Within DFT-r2SCAN, tetragonal MgCu₂AlSi₃AsP₈ [P-4] is found to have a theoretical smallest valence-to-conduction band separation at the same k-point of 0.71 eV.
trigonal Pd₂S [P-3m1] was studied in DFT-r2SCAN, where its net magnetic moment μ equals 0.00 Bohr magnetons per atom.
CdInAlGeP4 [I-4] was studied in DFT-HSE06, where its formation energy equals -0.35 eV per atom.
Within G₀W₀@r2SCAN, Ba6BiSc(BO3)6 [R-3] is found to have a theoretical G0W0 band gap of 6.41 eV.
Within r2SCAN+U, LiNd3CuHf(SO4)4(TeO3)4 [P1] is found to have a density of 4.94 g cm⁻³ and an E_compound − E_competing phases of 20 meV atom⁻¹.
Within r2SCAN+rVV10, triclinic Na₂₁Sr₂O(CN₂)₁₁(NH₂) [P1] is found to have an elastic shear modulus of 20 GPa and a Young's modulus E of 52 GPa.
Within r2SCAN+U, La4Ni3O9 [Cmc21] is found to have an atomic volume of 13.5 A^3/atom.
antiferroelectric orthorhombic sodium niobate [Pbcm] was studied in HSE06+D3, where its theoretical energy gap equals 3.95 eV. When it is measured, the band gap is 3.4 eV (approximate typical value).